First-principles data

1. Ce-doped monoclinic ZrO$_{2}$ (space group P21/c), 6.25% of cation sites, with the dopants filling adjacent cation planes one after another normal to the b axis of the polar phase, stress-free, Zr30Ce2O64 cell: r²SCAN+rVV10 mean Ce charge state from Bader partitioning, positive for electron loss 2.41 e, mean Zr charge state from Bader partitioning, positive for electron loss 2.68 e, mean O charge state from Bader partitioning, positive for electron loss -1.33 e
2. gas-phase reaction Al(CH3CH2CH2CH2)(CH3)2 → AlH(CH3)2 + CH3CH2CHCH2: ωB97M(2)//PBE0-D3(BJ) (remark: the same calculation in ωB97M-V missed its lab check) enthalpy of reaction at 298 K 116.0 kJ mol⁻¹
3. alpha-BeO, Li$_\text{i}$, charge +1, no free-carrier scattering, 1e20 defects/cm³, averaged over directions: PBEsol (partly with r²SCAN force constants) + T-matrix and Boltzmann transport (remark: the same calculation in r2SCAN missed its lab check on dopants that give free carriers; the defect's scattering is probably a little low) k$_{L}$ (T = 300 K, boundary scattering length 20 nm) 47.5 W/(m K), k$_{L}$ (T = 300 K, boundary scattering length 100 nm) 113 W/(m K), k$_{L}$ (T = 300 K, boundary scattering length 1000 nm) 198 W/(m K)
4. amorphous Ga$_{2}$O$_{3}$ (a-Ga$_{2}$O$_{3}$), Ga atom (bonded to 4 O; to 5 O without the defect; 2.65 Å from the defect) at interstitial H (charge +1; as a hydroxyl; nearest metals Ga at 2.4 Å, Ga at 2.6 Å, Ga at 2.6 Å, Ga at 3.1 Å and Ga at 3.4 Å): DFT-r2SCAN (remark: not checked against measurements; a learned potential made the glass; includes a lasting rearrangement of the glass; without the cell's charged background, about 0.2 eV higher per unit of positive charge; with the core hole its sign may differ) initial-state Ga 1s binding energy relative to the average for gallium in the defect-free film 0.43 eV, ΔE$_{B}$(Ga 1s, initial state) with respect to the same site in the defect-free cell 0.25 eV
5. iPrOH adsorbed on bare anatase TiO2(101), coverage 0.86 per nm², intact: ωB97M-V//r²SCAN+rVV10 adsorbate binding energy E$_{b}$ (more negative = stronger binding) -1.30 eV
6. acetic acid adsorbed on Si0.5Ge0.5(100), with OH on each dimer's Si and H on its Ge, on alternate sides of the row, coverage 0.82 per nm², reacted: 1 of its O on 1 Si, 1 of its C on 1 Ge, inserted into a surface bond, and in the surface 1 Ge-Si bond opened: HSE06-D3//r²SCAN+rVV10 (remark: not checked against measurements; one random arrangement of the alloy; other products may be lower) energy change on reactive adsorption of the gas-phase molecule (negative if exothermic) -0.99 eV
7. the aqueous cleavage of the Zr-O bond of Zr(OH)3-OZr(OH)3 (a cluster model of ZrO2) by two HF, 3 further explicit waters, etchant at 1 mol/L, its parts already together, a path on which the metal first binds the new group: ωB97M-V/SMD//B3LYP-D4 (remark: this method missed its lab check; the metal has fewer neighbors than in many solids, so may react far more easily than its film; the metal may hold too few waters; ωB97M-V's barriers on metals are below measured ones; forms with a further bridge, which can be much lower, were left out) Gibbs free energy of activation ΔG‡ at 25 °C for the greatest climb from the reactants or any previously reached minimum 56.4 kJ mol⁻¹, log10 of the Eyring rate constant per bond (s⁻¹) at 25 °C and 1 M preassociated etchant 2.9
8. the gas-phase dissociative ionization e⁻ + RuOBr4 → RuBr4 + O⁺ + 2 e⁻: B2GP-PLYP-D3(BJ)//ωB97X-D3(BJ) (remark: not checked against measurements) minimum energy thermochemically required for the reaction at 0 K 17.52 eV
9. gas-phase reaction cod → cyclo[CH2CHCHCH2CHCHCHCH] + H2, cod: 1,5-cyclooctadiene: transition-state theory on ωB97M-V//PBE0-D3(BJ) with Lindemann falloff (remark: this method missed its lab check on main-group rates) lg(k/s⁻¹) at 300 °C in 100 Pa of N$_{2}$ -13.2
10. SiFCH$_{3}$ adsorbed on the Si/Ti-terminated Ti$_{5}$Si$_{3}$(0001) surface: rev-vdW-DF2 (remark: the program warned about an electronic state) silicon–fluorine bond length in the adsorbate 1.80 Å
11. α-cristobalite SiO$_{2}$(101) with 4.9 Q3 silanols (single Si-OH) per nm², reaction O-MoCl4* + NH3 → O-MoCl3(NH2)* + HCl (co-reactant's ligand exchange; following O-H* + MoCl5 → O-MoCl4* + HCl; the grafted Mo is bonded to one O of the surface), 1.63 nm² cell: r²SCAN+rVV10 zero-point energy correction to the activation energy from the adsorbed state -0.17 eV, zero-point vibrational energy (ZPVE) correction to the TS energy, relative to the separated reactants -0.02 eV, change in zero-point energy on adsorption, before reaction 0.15 eV, ΔE$_{ZPE}$ of the overall reaction, from separated reactants to separated products -0.07 eV
12. polar orthorhombic (Pca21) Hf$_{0.25}$Zr$_{0.75}$O$_{2}$ with Ce on 3.12% of the cation sites, stress-free, one quasi-random Zr24Hf7CeO64 cell: r²SCAN+rVV10 (remark: not checked against measurements) computed energy gap (counting any defect levels) 2.4 eV
13. one V atom on free-standing monolayer 1T-HfS2 with two S vacancies, one in each face and as close as they can be: HSE06+rVV10 on r²SCAN+rVV10 geometries (remark: not checked against measurements) out-of-plane migration barrier through the layer from the landing site 1.86 eV
14. In-Ga-Zn oxide (amorphous, 4:1:1 metal atomic ratio), In atom (bonded to 5 O; 3.50 Å from the defect) at an O vacancy holding one H (charge -1; as H on metal; the missing O was bonded to 2 In, 1 Ga and 1 Zn; nearest metals Zn at 1.8 Å, In at 1.8 Å, Zn at 2.5 Å, In at 2.7 Å and In at 3.5 Å): DFT-r2SCAN (remark: not checked against measurements; a learned potential made the glass; it may ionize in a larger cell; metals trap two of the electrons, and in HSE06 such forms are almost never as stable as charge +1; without the cell's charged background, about 0.2 eV higher per unit of positive charge; with the core hole its sign may differ) initial-state In 1s binding energy relative to the average for indium in the defect-free film 0.11 eV, ΔE$_{B}$(In 1s, initial state) with respect to the same site in the defect-free cell 0.14 eV
15. Al$_{2}$O$_{3}$/Al$_{0.25}$Ga$_{0.75}$N(0001), N atom (bonded to 1 Al at 1.91 Å and 3 Ga at 1.94 to 1.97 Å; 3.2 Å from the defect's centre; 6.1 Å into the Al0.25Ga0.75N from the interface at the N face (000-1) of Al0.25Ga0.75N) at an N vacancy (charge +1; 6.1 Å into the Al0.25Ga0.75N from the interface at the N face (000-1) of Al0.25Ga0.75N) in a stack: PBEsol ΔSCF on HSE06 geometries (remark: atoms' shifts narrowly missed their lab check; one small model of the interface; the glass has partly ordered) ΔBE (N 1s, same atom, with defect minus without) 0.38 eV, initial-state contribution to the N 1s core-level shift relative to the same atom without the defect 0.50 eV, final-state component of the N 1s CLS vs. the same atom in the defect-free cell -0.12 eV
16. the gas-phase dissociative ionization e⁻ + ZrCl2(OEt) → ZrCl2⁺ + OEt + 2 e⁻: PBE0-D3(BJ)//ωB97X-D3(BJ) (remark: not checked against measurements; a structure keeps a stray imaginary mode) minimum energy thermochemically required for the reaction at 0 K 12.30 eV